Simulation summary

GGA-PBEsol gives Mg3Hg4Se2Te5 (R3m) (+1.6% uniaxial strain along [0001]) a total energy per atom referenced to zero strain of 1.235 meV/atom and a uniaxial normal stress (compression negative) of 0.785 GPa.